DFT results

crystal	symmetry	case	functional	remark	result
CdSe1−xTex (x = 0.6875)/InSb (substrate: CdSe0.3125Te0.6875(110))	-	-	HSE06 + SOC	this method failed a lab check: barrier for electrons	conduction band offset of InSb with respect to CdSe0.3125Te0.6875 0.00432 eV
AlF3 (10-14)/trigonal GeO2 (10-11), fit 3	-	-	r2SCAN+rVV10 with HSE06 band edges	-	valence band offset of AlF3 with respect to GeO2 -3.03 eV; conduction band offset of AlF3 with respect to GeO2 2.28 eV
body-centered cubic W (110)/RhSi (110)	-	-	r2SCAN+rVV10	-	interface separation energy 4.08 J/m²; d_min (film–substrate) 2.38 angstrom; ΔΦ (W relative to RhSi) -0.106 eV
LiF (100)/SrTiO3 (100)	-	-	r2SCAN+rVV10	-	interface separation energy 1.30 J/m²; d_min (film–substrate) 2.11 angstrom; interface dipole Δ -0.618 eV
ZnSc4N3	No. 194	-	r²SCAN	-	work of adhesion on sapphire(0001) (r2SCAN) 0.95 J/m²; r2SCAN ratio of work of adhesion on sapphire(0001) to work of cohesion 0.33
P63mc PbI2(0001) [4H polytype] on R-3m RbDyO2(10-14), fit 2	-	-	r2SCAN+rVV10	-	interface separation energy 0.263 J/m²; d_min (film–substrate) 3.45 angstrom; interface dipole Δ 0.377 eV
HfY on a-HfO2	-	-	r²SCAN	a learned potential made the glass; this method failed a lab check: effective work function on HfO₂	EWF 3.31 eV
TiTaB3	Cmcm	-	r²SCAN	-	shear modulus G 245 GPa; Young modulus 568 GPa
R-3m PtCoO2(0001) on F-43m ZnS(111)B, fit 2	-	-	r2SCAN+rVV10	-	d_min (film–substrate) 2.32 angstrom; interface dipole Δ -0.300 eV
GaN/In0.125Al0.875N on ZnO(10−10)	-	-	HSE06 + SOC	this method failed a lab check: barrier for holes	valence band offset of GaN with respect to In0.125Al0.875N 0.388 eV
Ta8CoSi3	P4/nnc	-	r2SCAN+rVV10	-	work of adhesion to Cu(111) (r2SCAN+rVV10) 4.62 J/m²; r2SCAN+rVV10 wetting ratio with Cu(111) 1.24
GeP homobilayer	-	-	r2SCAN+rVV10	this method failed a lab check: normal stiffness	normal stiffness 29.5 GPa/nm
ZnF2 (100)/Cu3NbSe4 (110)	-	-	r2SCAN+rVV10	-	interface separation energy 0.584 J/m²; d_min (film–substrate) 1.91 angstrom; interface dipole Δ 0.506 eV
P-4m2 CdZnTe2(100) [zincblende (110)] on P21/c Ba2TiO4(10-1)	-	-	r2SCAN+rVV10	-	interface separation energy 0.759 J/m²; d_min (film–substrate) 1.91 angstrom; interface dipole Δ 1.80 eV
Fe (110)/olivine-type Mg2SiO4 (100) interface	-	-	r2SCAN+rVV10	this method failed a lab check: a work of adhesion's change between two substrates	work of interfacial separation per unit area 1.13 J/m²; adhesion work (no more than twice the surface energy of the metal) 1.13 J/m²; contact angle 127 degrees
Ti4Ni2O	No. 160	partner: Mg(0001), face: (0 0 1)	r2SCAN+rVV10	-	work of adhesion to Mg(0001) (r2SCAN+rVV10) 2.98 J/m²